Calculated properties

Within r²SCAN, K2MgTa2O7 in R-3m, no. 166 is found to have a computed band-gap energy of 4.2 eV. Within HSE, TaNb2N5 in Cmcm, no. 63 is found to have a computed band-gap energy of 1.8 eV.